Calculated properties

Within r2SCAN, Co-doped Σ7 (0001) twist grain boundary in hcp Ru (substitutional at a Ru site 1.1 Å from the GB plane, one solute per 1.33 nm²) (remark: this method missed its lab check) is found to have an E$_{seg}$ relative to a substitutional site in bulk Ru (negative if bound) of -0.21 eV.
Within transition-state theory on r²SCAN+rVV10, the reaction Cl* + H* → HCl(g) (recombinative desorption) at two bonded surface atoms (Ge-Cl and Ge-H) on hydrogen-passivated silicon (110) surface outside the reaction site (surface cell area 1.25 nm²) (remark: this method missed its lab check on barriers; the products lie above the transition state) is found to have a lg(k/s⁻¹) at 400 °C of -1.5, a lg(k/s⁻¹) at 600 °C of 1.9, a lg(k/s⁻¹) at 800 °C of 4.1 and a lg(k/s⁻¹) at 1000 °C of 5.6.
The etch step F2(g) → F (on a further Si and a further Si) + F (on the site's neighbour Si), with the surface's Si-Si parted (the first reaction of F2 near the Si-Si back bond of (*Si)2(*SiH)SiH; biaxially strained by +2%) on Si(100)-(2×1), with one H on each dimer atom (1.23 nm² cell) was studied in RPBE//r²SCAN+rVV10 (remark: not checked against measurements), where its reaction energy from separated reactants to product equals -4.84 eV.
gaseous SiO (name: silicon monoxide) was studied in ωB97X-D3(BJ), where its stockholder (Hirshfeld) charge on Si equals 0.43 e and its stockholder (Hirshfeld) charge on O equals -0.43 e.
Within CCSD(T)//PBE0-D3(BJ), the gas-phase reaction WO2F2 + SiH4 → WO2HF + SiH3F (remark: not checked against measurements) is found to have a ΔH$_{rxn}$ at 298 K of -0.1 kJ/mol.
Within r2SCAN, O trapped at a vacancy of Au in AuAl2 [Fm-3m] (O next to 3 Al) (remark: rough, from a coarse k-mesh) is found to have a defect relaxation volume of -5.3 Å³.
Within r²SCAN+rVV10, polar orthorhombic (Pca21) Hf0.5Zr0.5O2 with Ga on 6.25% of the cation sites and compensating vacancies on 1.56% of the O sites (stress-free, one quasi-random Hf15Zr15Ga2O63 cell, uniform polarization reversal with the polar and spacer layers swapping roles) is found to have a mean displacement of the anion sublattice relative to the cation sublattice of 0.486 Å and an effective charge per anion over the polarisation reversal path of -1.96 e.
The prismatic stacking fault on (11-20) in BN [P63mc] (with a shift of 1/2[1-101], repeated every 31 Å) was studied in r2SCAN (remark: not checked against measurements), where its calculated BGN equals 0.342 eV, its VBM shift relative to the perfect crystal equals 0.043 eV and its conduction band offset relative to the perfect crystal (positive upward) equals -0.300 eV.
Within DD-r²SCAN, a substitutional Mg impurity at the Hf site (Mg$_\text{Hf}$) in monoclinic hafnium dioxide [P2$_{1}$/c, no. 14] (N↑ − N↓ equivalent to 0 μB at q = 0 and 1 μB at q = -1) (remark: one charge is never the lowest (negative U); the carrier changes its orbital on the way; one vibration describes it poorly; the host also self-traps holes; from an extrapolated curve; such barriers missed their lab check, and real ones can be far lower) is found to have a Marcus barrier height for hole trapping at the defect with charge -1 of 0.23 eV.
the H-transfer step from adsorbed CFCOH to the Rh(211) surface, CFCOH* → CFCO* + H* was studied in RPBE//rev-vdW-DF2 (remark: not checked against measurements), where its ΔE$_{rxn}$ (species adsorbed separately) equals -0.27 eV.
the aqueous cleavage of the Si-H bond of SiHF2-H by F⁻ (3 further explicit waters, etchant at 1 mol/L, associative path) was studied in ωB97M-V/SMD//B3LYP-D4 (remark: this method missed its lab check; no saddle was found, so a constrained structure stands in for it), where its relative electronic energy of TS1 (Si–F bond forming, separated reactants = 0) equals -19.8 kJ/mol.
Within ωB97M-V/SMD//B3LYP-D4 with no outer waters, the aqueous conversion of [Ga(C2H7NO)(C2H8NO)(OH)(H2O)2]³⁺ (octahedral, singlet, ligand bound by 2 alcohol OH and 1 amine N, protonated at amine N and coordinated alcohol O ×2) to [Ga(C2H8NO)2(OH)2(H2O)2]³⁺ (octahedral, singlet, ligand bound by 2 alcohol OH, protonated at amine N ×2 and coordinated alcohol O ×2) (balanced by liquid water; ligand, in any protonation state: ethanolamine) (remark: not checked against measurements) is found to have a ΔG° at 25 °C of 23.6 kJ/mol.
Within r²SCAN+rVV10, Y-doped, O-deficient tetragonal Hf$_{0.5}$Zr$_{0.5}$O$_{2}$ (P42/nmc) with Y on 6.25% of cation sites and compensating vacancies on 1.56% of O sites (cell and ions relaxed to zero stress, single Hf$_{15}$Zr$_{15}$Y$_{2}$O$_{63}$ SQS cell) is found to have a ρ of 8.132 g/cc and an effective phonon frequency of the polar modes of 202 cm⁻¹.
Within transition-state theory on HSE06-D3(BJ)//r²SCAN+rVV10, MoO2Cl2 adsorbed on a full inhibitor layer of 2,2,6,6-tetramethyl-3,5-heptanedione (enol) (bound by Hthd + OH* → C11H19O2* + H2O; 1.4 per nm²) on a-SiO$_{2}$ (4.1 OH/nm²) (1.45 nm² surface unit cell) (remark: not checked against measurements; one patch of a glass that a learned potential made; the reference layer relaxed to a lower form; the slab has a lower form; with estimated vibrations) is found to have an Arrhenius activation energy of molecular desorption at 400 °C of 0.70 eV, a log10 of the rate constant for non-dissociative desorption in s⁻¹ at 250 °C of 10.8 and a log10 of the rate constant for non-dissociative desorption in s⁻¹ at 400 °C of 12.3.
Within r2SCAN, a substitutional C impurity at the O site adjacent to an interstitial H atom (C$_\text{O}$–H$_\text{i}$) in c-indium sesquioxide (charge -1, atom: C with 1 H at 1.10 Å and 4 In at 2.15 to 2.32 Å, part of the defect) is found to have a ground-state Bader charge of C of -1.26 e.
an extra Ir atom in hydrogenated amorphous silicon nitride (SiN:H) with 20% H (charge +1, mean over cells' lowest sites) was studied in r2SCAN (remark: this method missed its lab check; the glass is a bond-switching model), where its NN distance around Ir equals 1.56 Å.